Computed values

Formula, Space group, Functional, Remark, Result
tetragonal CrNb8VO7 (chromium niobium vanadium oxide), P4/mmm, DFT (r2SCAN), -, ρ_calc 7.42 g/cc; energy relative to competing phases 32 meV per atom; cohesive energy per atom 6.48 eV/atom; DOS(E_F) 0.34 per eV per atom
Nb2MoO6, P21/c, DFT (r2SCAN), -, magnetization M 0.00 μ_B/atom
monoclinic Sr3Co2O6 (strontium cobalt oxide), C2/m, r²SCAN+U, -, atomic volume 13.6 Å³/atom
tetragonal Nb8Si (niobium silicide), P4bm, DFT (r2SCAN), -, theoretical band gap E_g 0.00 eV
Pd3Hg5Te, Ima2, r²SCAN+rVV10, -, magnetization M 0.00 μ_B/atom
triclinic Al2WO5 (aluminum tungsten oxide), P-1, hybrid DFT (HSE06), -, theoretical E_g (direct) 2.28 eV; ρ_calc 6.03 g/cc
tetragonal AlAgSiS4, I-4, DFT (r2SCAN), -, magnetization M 0.00 μ_B/atom
orthorhombic Zn4SnO5 (zinc tin oxide), Pca2_1, r²SCAN+rVV10, -, E_form -1.61 eV/atom
trigonal In3N (indium nitride), P3m1, DFT (r2SCAN), -, atomic volume 21.1 Å³/atom
hexagonal ZrTe2 (zirconium telluride), P6_3/mmc, hybrid DFT (HSE06), -, theoretical band gap E_g 0.00 eV
Ni2TeS2, P-3, r²SCAN+rVV10, -, magnetization M 0.04 μ_B/atom
orthorhombic Ti4N (titanium nitride), Cmce, DFT (r2SCAN), -, ρ_calc 4.66 g/cc; cohesive energy per atom 5.56 eV/atom; DOS(E_F) 0.517 per eV per atom
tetragonal MnFePt2 intermetallic, P4/mmm, r²SCAN with spin-orbit coupling in second variation, -, orbital magnetic moment of the most magnetic atom (r2SCAN) 0.022 Bohr magnetons
triclinic CrP2N5, P1, r²SCAN+rVV10, the magnetic order is undecided, maximum on-site magnetic moment 3.09 Bohr magnetons; spontaneous magnetization 0.35 T; FM stabilisation energy against the most favourable competing order 0.0 meV per magnetic atom
hexagonal SnV2O5 (tin vanadium oxide), P6_3/mmc, r²SCAN+U+rVV10, -, E_form -2.06 eV/atom
monoclinic MgAlSb (magnesium aluminum antimonide), Cm, r²SCAN+rVV10, -, ρ_calc 3.88 g/cc; energy relative to competing phases 56 meV per atom; cohesive energy per atom 3.06 eV/atom; DOS(E_F) 0.12 per eV per atom